crystal, system, functional, intrinsic atomic orbital charge on Ru [e], mean intrinsic atomic orbital charge per I ligand [e], mean intrinsic atomic orbital charge per water ligand [e], intrinsic atomic orbital charge on the most positive H [e], spin population on Ru
aqueous species RuI2(H2O)4⁺, "octahedral, doublet", ωB97M-V/SMD//B3LYP-D4 with no outer waters, 1.11, -0.54, 0.24, 0.452, 0.96